{"formula": "aluminium nitride", "case": "aluminum vacancy paired with a substitutional hafnium impurity at the aluminum site (VAl–HfAl), in its lowest form at each charge", "xc": "HSE", "remark": "not checked against measurements", "formation energy change ΔE_form at the VBM for defect charge -2 and a -1.5% hydrostatic change in cell volume [meV]": 197, "formation energy change ΔE_form at the VBM for defect charge -2 and a +1.5% hydrostatic change in cell volume [meV]": -207, "strain-induced shift in formation energy under -2% in-plane biaxial strain on (001), q = -2, EF = E_VBM [meV]": 1202, "strain-induced shift in formation energy under +2% in-plane biaxial strain on (001), q = -2, EF = E_VBM [meV]": -1292, "change in defect formation energy at -1% strain under uniaxial stress along [100] for charge state -2, most favorable orientation, Fermi level at the VBM [meV]": 214, "change in defect formation energy at +1% strain under uniaxial stress along [100] for charge state -2, most favorable orientation, Fermi level at the VBM [meV]": -255}
{"formula": "4H-carborundum", "case": "silicon vacancy (VSi), in its lowest form at each charge", "xc": "HSE", "remark": "not checked against measurements", "formation energy change ΔE_form at the VBM for defect charge -1 and a -1.5% hydrostatic change in cell volume [meV]": 46, "formation energy change ΔE_form at the VBM for defect charge -1 and a +1.5% hydrostatic change in cell volume [meV]": -59, "strain-induced shift in formation energy under -2% in-plane biaxial strain on (001), q = -1, EF = E_VBM [meV]": -26, "strain-induced shift in formation energy under +2% in-plane biaxial strain on (001), q = -1, EF = E_VBM [meV]": -292, "change in defect formation energy at -1% strain under uniaxial stress along [100] for charge state -1, most favorable orientation, Fermi level at the VBM [meV]": -50, "change in defect formation energy at +1% strain under uniaxial stress along [100] for charge state -1, most favorable orientation, Fermi level at the VBM [meV]": -70}
{"formula": "elemental silicon", "case": "substitutional scandium dopant (ScSi), in its lowest form at each charge", "xc": "HSE", "formation energy change ΔE_form at the VBM for defect charge +1 and a -1.5% hydrostatic change in cell volume [meV]": 31, "formation energy change ΔE_form at the VBM for defect charge +1 and a +1.5% hydrostatic change in cell volume [meV]": -56, "E_f(ε) − E_f(0) for charge state q = +1 with EF at the VBM, biaxial strain ε = -2% in the (001) plane, most favorable orientation [meV]": 73, "change in defect formation energy at -1% strain under uniaxial stress along [110] for charge state +1, most favorable orientation, Fermi level at the VBM [meV]": 2, "change in defect formation energy at +1% strain under uniaxial stress along [110] for charge state +1, most favorable orientation, Fermi level at the VBM [meV]": -51}
{"formula": "zinc monoxide", "case": "substitutional antimony impurity at the zinc site (SbZn), in its lowest form at each charge", "xc": "HSE", "remark": "not checked against measurements", "formation energy change ΔE_form at the VBM for defect charge +1 and a -1.5% hydrostatic change in cell volume [meV]": 157, "formation energy change ΔE_form at the VBM for defect charge +1 and a +1.5% hydrostatic change in cell volume [meV]": -155, "change in defect formation energy at -1% strain under uniaxial stress along [100] for charge state +1, most favorable orientation, Fermi level at the VBM [meV]": 29, "change in defect formation energy at +1% strain under uniaxial stress along [100] for charge state +1, most favorable orientation, Fermi level at the VBM [meV]": -49}
{"formula": "monoclinic zirconium(IV) oxide", "sg": "P2_1/c", "case": "substitutional nitrogen impurity at the oxygen site paired with a substitutional fluorine impurity at the oxygen site (NO–FO), in its lowest form at each charge", "xc": "HSE", "remark": "not checked against measurements", "change in defect formation energy at -1.5% volumetric strain under hydrostatic deformation, charge state 0 [meV]": 39, "change in defect formation energy at +1.5% volumetric strain under hydrostatic deformation, charge state 0 [meV]": -32, "strain-induced shift in formation energy under -2% in-plane biaxial strain on (001), charge state q = 0 [meV]": 80, "strain-induced shift in formation energy under +2% in-plane biaxial strain on (001), charge state q = 0 [meV]": -73, "formation energy change ΔE_form of the defect in charge state 0 (uniaxial stress ∥ [100], -1% strain) [meV]": 24, "formation energy change ΔE_form of the defect in charge state 0 (uniaxial stress ∥ [100], +1% strain) [meV]": -24}
{"formula": "CaF2-type nickel disilicide", "case": "substitutional copper impurity at the nickel site (CuNi)", "xc": "GGA-PBEsol", "remark": "not checked against measurements", "ΔE^f (hydrostatic, ΔV/V0 = -1.5%) [meV]": 74, "ΔE^f (hydrostatic, ΔV/V0 = +1.5%) [meV]": -73, "strain-induced change in formation energy, (001) biaxial strain of -2% [meV]": 24, "strain-induced change in formation energy, (001) biaxial strain of +2% [meV]": -85, "ΔEf at -1% strain under uniaxial stress along [100] [meV]": 4, "ΔEf at +1% strain under uniaxial stress along [100] [meV]": -13}
{"formula": "face-centered cubic cobalt metal", "case": "substitutional lithium dopant (LiCo)", "xc": "RPBE", "remark": "this method missed its lab check", "ΔE^f (hydrostatic, ΔV/V0 = -1.5%) [meV]": 10, "ΔE^f (hydrostatic, ΔV/V0 = +1.5%) [meV]": -16, "strain-induced change in formation energy, (111) biaxial strain of -2% [meV]": 4, "strain-induced change in formation energy, (111) biaxial strain of +2% [meV]": -44, "ΔEf at -1% strain under uniaxial stress along [100] [meV]": 0, "ΔEf at +1% strain under uniaxial stress along [100] [meV]": -5}
{"formula": "magnesium monoxide", "case": "substitutional tin impurity at the magnesium site (SnMg), in its lowest form at each charge", "xc": "HSE", "remark": "not checked against measurements", "change in defect formation energy at -1.5% volumetric strain under hydrostatic deformation, charge state 0 [meV]": 275, "change in defect formation energy at +1.5% volumetric strain under hydrostatic deformation, charge state 0 [meV]": -266, "strain-induced shift in formation energy under -2% in-plane biaxial strain on (001), charge state q = 0 [meV]": 532, "strain-induced shift in formation energy under +2% in-plane biaxial strain on (001), charge state q = 0 [meV]": -452, "formation energy change ΔE_form of the defect in charge state 0 (uniaxial stress ∥ [110], -1% strain) [meV]": 118, "formation energy change ΔE_form of the defect in charge state 0 (uniaxial stress ∥ [110], +1% strain) [meV]": -116}
{"formula": "Ni", "sg": "Fm-3m", "case": "Ge on Ni's site", "xc": "RPBE", "remark": "this method missed its lab check", "ΔE^f (hydrostatic, ΔV/V0 = -1.5%) [meV]": 38, "ΔE^f (hydrostatic, ΔV/V0 = +1.5%) [meV]": -36, "strain-induced change in formation energy, (111) biaxial strain of -2% [meV]": 68, "strain-induced change in formation energy, (111) biaxial strain of +2% [meV]": -71, "ΔEf at -1% strain under uniaxial stress along [100] [meV]": 7, "ΔEf at +1% strain under uniaxial stress along [100] [meV]": -8}
{"formula": "theta-aluminum(III) oxide", "case": "aluminum vacancy (VAl), in its lowest form at each charge", "xc": "HSE", "remark": "the supercell may bias an open shell's anisotropy; not checked against measurements", "formation energy change ΔE_form at the VBM for defect charge -2 and a -1.5% hydrostatic change in cell volume [meV]": -37, "formation energy change ΔE_form at the VBM for defect charge -2 and a +1.5% hydrostatic change in cell volume [meV]": 20, "strain-induced shift in formation energy under -2% in-plane biaxial strain on (001), q = -2, EF = E_VBM [meV]": -454, "strain-induced shift in formation energy under +2% in-plane biaxial strain on (001), q = -2, EF = E_VBM [meV]": 346, "formation energy relative to the unstrained crystal at -1% strain under [100] uniaxial stress, charge -2, Fermi energy at the valence band edge [meV]": 42, "formation energy relative to the unstrained crystal at +1% strain under [100] uniaxial stress, charge -2, Fermi energy at the valence band edge [meV]": -46}
{"formula": "beta-trisilicon tetranitride", "case": "rhodium interstitial (Rh_i), in its lowest form at each charge", "xc": "HSE", "remark": "not checked against measurements", "formation energy change ΔE_form at the VBM for defect charge -1 and a -1.5% hydrostatic change in cell volume [meV]": 60, "formation energy change ΔE_form at the VBM for defect charge -1 and a +1.5% hydrostatic change in cell volume [meV]": -60, "strain-induced shift in formation energy under -2% in-plane biaxial strain on (001), q = -1, EF = E_VBM [meV]": -111, "strain-induced shift in formation energy under +2% in-plane biaxial strain on (001), q = -1, EF = E_VBM [meV]": 88, "change in defect formation energy at -1% strain under uniaxial stress along [100] for charge state -1, most favorable orientation, Fermi level at the VBM [meV]": -38, "change in defect formation energy at +1% strain under uniaxial stress along [100] for charge state -1, most favorable orientation, Fermi level at the VBM [meV]": -6}
{"formula": "bixbyite diindium trioxide", "sg": "Ia-3", "case": "substitutional gold impurity at the indium site (AuIn), in its lowest form at each charge", "xc": "HSE", "remark": "not checked against measurements", "formation energy change ΔE_form at the VBM for defect charge +2 and a -1.5% hydrostatic change in cell volume [meV]": -36, "formation energy change ΔE_form at the VBM for defect charge +2 and a +1.5% hydrostatic change in cell volume [meV]": 32, "E_f(ε) − E_f(0) for charge state q = +2 with EF at the VBM, biaxial strain ε = -2% in the (001) plane, most favorable orientation [meV]": 20, "E_f(ε) − E_f(0) for charge state q = +2 with EF at the VBM, biaxial strain ε = +2% in the (001) plane, most favorable orientation [meV]": 102, "change in defect formation energy at -1% strain under uniaxial stress along [110] for charge state +2, most favorable orientation, Fermi level at the VBM [meV]": -13, "change in defect formation energy at +1% strain under uniaxial stress along [110] for charge state +2, most favorable orientation, Fermi level at the VBM [meV]": -4}
{"formula": "titanium(III) nitride", "case": "substitutional aluminum impurity at the titanium site (AlTi)", "xc": "GGA-PBEsol", "remark": "not checked against measurements", "ΔE^f (hydrostatic, ΔV/V0 = -1.5%) [meV]": -46, "ΔE^f (hydrostatic, ΔV/V0 = +1.5%) [meV]": 42, "strain-induced change in formation energy, (001) biaxial strain of -2% [meV]": -124, "strain-induced change in formation energy, (001) biaxial strain of +2% [meV]": 66, "ΔEf at -1% strain under uniaxial stress along [100] [meV]": -23, "ΔEf at +1% strain under uniaxial stress along [100] [meV]": 16}
{"formula": "zinc blende Si0.5Ge0.5", "case": "substitutional silver impurity at the silicon site (AgSi), an ordered alloy, in its lowest form at each charge", "xc": "HSE", "remark": "the spin is unsure; not checked against measurements", "formation energy change ΔE_form at the VBM for defect charge -1 and a -1.5% hydrostatic change in cell volume [meV]": 58, "formation energy change ΔE_form at the VBM for defect charge -1 and a +1.5% hydrostatic change in cell volume [meV]": -60, "E_f(ε) − E_f(0) for charge state q = -1 with EF at the VBM, biaxial strain ε = -2% in the (001) plane, most favorable orientation [meV]": -182, "E_f(ε) − E_f(0) for charge state q = -1 with EF at the VBM, biaxial strain ε = +2% in the (001) plane, most favorable orientation [meV]": -364, "change in defect formation energy at -1% strain under uniaxial stress along [110] for charge state -1, most favorable orientation, Fermi level at the VBM [meV]": -77, "change in defect formation energy at +1% strain under uniaxial stress along [110] for charge state -1, most favorable orientation, Fermi level at the VBM [meV]": -128}
{"formula": "InGaZnO4", "sg": "P2/m", "case": "Sn on Ga's site next to interstitial F, with its cations ordered, in its lowest form at each charge", "xc": "HSE", "remark": "the supercell may bias an open shell's anisotropy; not checked against measurements", "formation energy change ΔE_form at the VBM for defect charge +1 and a -1.5% hydrostatic change in cell volume [meV]": 314, "formation energy change ΔE_form at the VBM for defect charge +1 and a +1.5% hydrostatic change in cell volume [meV]": -308, "strain-induced shift in formation energy under -2% in-plane biaxial strain on (001), q = +1, EF = E_VBM [meV]": 336, "strain-induced shift in formation energy under +2% in-plane biaxial strain on (001), q = +1, EF = E_VBM [meV]": -270, "formation energy relative to the unstrained crystal at -1% strain under [100] uniaxial stress, charge +1, Fermi energy at the valence band edge [meV]": 57, "formation energy relative to the unstrained crystal at +1% strain under [100] uniaxial stress, charge +1, Fermi energy at the valence band edge [meV]": -54}
{"formula": "hexagonal lanthanum sesquioxide", "case": "substitutional carbon impurity at the lanthanum site (CLa), in its lowest form at each charge", "xc": "HSE", "remark": "not checked against measurements", "formation energy change ΔE_form at the VBM for defect charge +1 and a -1.5% hydrostatic change in cell volume [meV]": 45, "formation energy change ΔE_form at the VBM for defect charge +1 and a +1.5% hydrostatic change in cell volume [meV]": -74, "strain-induced shift in formation energy under -2% in-plane biaxial strain on (001), q = +1, EF = E_VBM [meV]": -381, "strain-induced shift in formation energy under +2% in-plane biaxial strain on (001), q = +1, EF = E_VBM [meV]": 204, "change in defect formation energy at -1% strain under uniaxial stress along [100] for charge state +1, most favorable orientation, Fermi level at the VBM [meV]": -12, "change in defect formation energy at +1% strain under uniaxial stress along [100] for charge state +1, most favorable orientation, Fermi level at the VBM [meV]": 14}
{"formula": "gallium mononitride", "case": "substitutional phosphorus impurity at the nitrogen site paired with a substitutional phosphorus impurity at the nitrogen site (PN–PN), in its lowest form at each charge", "xc": "HSE", "remark": "not checked against measurements", "formation energy change ΔE_form at the VBM for defect charge +2 and a -1.5% hydrostatic change in cell volume [meV]": 506, "formation energy change ΔE_form at the VBM for defect charge +2 and a +1.5% hydrostatic change in cell volume [meV]": -496, "strain-induced shift in formation energy under -2% in-plane biaxial strain on (001), q = +2, EF = E_VBM [meV]": 834, "strain-induced shift in formation energy under +2% in-plane biaxial strain on (001), q = +2, EF = E_VBM [meV]": -580, "change in defect formation energy at -1% strain under uniaxial stress along [100] for charge state +2, most favorable orientation, Fermi level at the VBM [meV]": 46, "change in defect formation energy at +1% strain under uniaxial stress along [100] for charge state +2, most favorable orientation, Fermi level at the VBM [meV]": -154}
{"formula": "monoclinic hafnium(IV) oxide", "sg": "P2_1/c", "case": "substitutional fluorine impurity at the oxygen site paired with a substitutional fluorine impurity at the oxygen site (FO–FO), in its lowest form at each charge", "xc": "HSE", "remark": "not checked against measurements", "change in defect formation energy at -1.5% volumetric strain under hydrostatic deformation, charge state 0 [meV]": -54, "change in defect formation energy at +1.5% volumetric strain under hydrostatic deformation, charge state 0 [meV]": 50, "strain-induced shift in formation energy under -2% in-plane biaxial strain on (001), charge state q = 0 [meV]": -80, "strain-induced shift in formation energy under +2% in-plane biaxial strain on (001), charge state q = 0 [meV]": 66, "formation energy change ΔE_form of the defect in charge state 0 (uniaxial stress ∥ [100], -1% strain) [meV]": -84, "formation energy change ΔE_form of the defect in charge state 0 (uniaxial stress ∥ [100], +1% strain) [meV]": 82}
{"formula": "gallium monophosphide", "case": "native gallium interstitial (Ga_i), in its lowest form at each charge", "xc": "HSE", "remark": "not checked against measurements", "formation energy change ΔE_form at the VBM for defect charge +3 and a -1.5% hydrostatic change in cell volume [meV]": 204, "formation energy change ΔE_form at the VBM for defect charge +3 and a +1.5% hydrostatic change in cell volume [meV]": -199, "strain-induced shift in formation energy under -2% in-plane biaxial strain on (001), q = +3, EF = E_VBM [meV]": 548, "strain-induced shift in formation energy under +2% in-plane biaxial strain on (001), q = +3, EF = E_VBM [meV]": 101, "formation energy relative to the unstrained crystal at -1% strain under [110] uniaxial stress, charge +3, Fermi energy at the valence band edge [meV]": 255, "formation energy relative to the unstrained crystal at +1% strain under [110] uniaxial stress, charge +3, Fermi energy at the valence band edge [meV]": 26}
{"formula": "C16 copper dialuminide", "case": "substitutional palladium impurity at the copper site (PdCu)", "xc": "GGA-PBEsol", "remark": "not checked against measurements", "ΔE^f (hydrostatic, ΔV/V0 = -1.5%) [meV]": 49, "ΔE^f (hydrostatic, ΔV/V0 = +1.5%) [meV]": -45, "strain-induced change in formation energy, (001) biaxial strain of -2% [meV]": 59, "strain-induced change in formation energy, (001) biaxial strain of +2% [meV]": -47, "ΔEf at -1% strain under uniaxial stress along [100] [meV]": 9, "ΔEf at +1% strain under uniaxial stress along [100] [meV]": -9}
{"formula": "B31 nickel monosilicide", "case": "substitutional scandium impurity at the nickel site (ScNi)", "xc": "GGA-PBEsol", "remark": "not checked against measurements", "ΔE^f (hydrostatic, ΔV/V0 = -1.5%) [meV]": 224, "ΔE^f (hydrostatic, ΔV/V0 = +1.5%) [meV]": -220, "strain-induced change in formation energy, (001) biaxial strain of -2% [meV]": 204, "strain-induced change in formation energy, (001) biaxial strain of +2% [meV]": -271, "ΔEf at -1% strain under uniaxial stress along [100] [meV]": 40, "ΔEf at +1% strain under uniaxial stress along [100] [meV]": -41}
{"formula": "HfZrO4", "sg": "Pc", "case": "Si on Hf's site next to a vacancy of O, an ordered alloy, in its lowest form at each charge", "xc": "HSE", "remark": "not checked against measurements", "change in defect formation energy at -1.5% volumetric strain under hydrostatic deformation, charge state 0 [meV]": 94, "change in defect formation energy at +1.5% volumetric strain under hydrostatic deformation, charge state 0 [meV]": -109, "strain-induced shift in formation energy under -2% in-plane biaxial strain on (001), charge state q = 0 [meV]": 29, "strain-induced shift in formation energy under +2% in-plane biaxial strain on (001), charge state q = 0 [meV]": -172, "formation energy change ΔE_form of the defect in charge state 0 (uniaxial stress ∥ [100], -1% strain) [meV]": 32, "formation energy change ΔE_form of the defect in charge state 0 (uniaxial stress ∥ [100], +1% strain) [meV]": -46}
{"formula": "zinc-blende BN", "case": "Cu on B's site, in its lowest form at each charge", "xc": "HSE", "remark": "not checked against measurements", "formation energy change ΔE_form at the VBM for defect charge -1 and a -1.5% hydrostatic change in cell volume [meV]": 361, "formation energy change ΔE_form at the VBM for defect charge -1 and a +1.5% hydrostatic change in cell volume [meV]": -353, "E_f(ε) − E_f(0) for charge state q = -1 with EF at the VBM, biaxial strain ε = -2% in the (001) plane, most favorable orientation [meV]": 562, "E_f(ε) − E_f(0) for charge state q = -1 with EF at the VBM, biaxial strain ε = +2% in the (001) plane, most favorable orientation [meV]": -1061, "change in defect formation energy at -1% strain under uniaxial stress along [110] for charge state -1, most favorable orientation, Fermi level at the VBM [meV]": 95, "change in defect formation energy at +1% strain under uniaxial stress along [110] for charge state -1, most favorable orientation, Fermi level at the VBM [meV]": -273}
{"formula": "zinc blende ZnS", "sg": "F-43m", "case": "substitutional nitrogen impurity at the sulfur site (NS), in its lowest form at each charge", "xc": "HSE", "remark": "not checked against measurements", "change in defect formation energy at -1.5% volumetric strain under hydrostatic deformation, charge state 0 [meV]": -60, "change in defect formation energy at +1.5% volumetric strain under hydrostatic deformation, charge state 0 [meV]": 51, "E_f(ε) − E_f(0) for charge state q = 0, biaxial strain ε = -2% in the (001) plane, most favorable orientation [meV]": -75, "E_f(ε) − E_f(0) for charge state q = 0, biaxial strain ε = +2% in the (001) plane, most favorable orientation [meV]": 49, "formation enthalpy change of the defect in charge state 0 with uniaxial loading along [110] to -1% strain, preferred orientation [meV]": -25, "formation enthalpy change of the defect in charge state 0 with uniaxial loading along [110] to +1% strain, preferred orientation [meV]": 2}